DFT results

InGaZnO4 in the amorphous phase, O atom (bonded to 3 In and 1 Ga; 3.08 Å from the defect) at interstitial H (charge -1; as H on metal; nearest metals Zn at 1.7 Å, Ga at 1.9 Å, In at 3.0 Å, In at 3.3 Å and Zn at 3.4 Å)
functional: LAK on r2SCAN geometries
remark: such values missed their lab check; a learned potential made the glass; usually not the lowest form at this charge; the sign means little, as η is near 1
quadrupole coupling C_Q of ¹⁷O: 2.61 MHz